With PBE0, we obtain for B2 Lu4 O9 in P1, No. 1 a computed band gap E_g of 6.9 eV.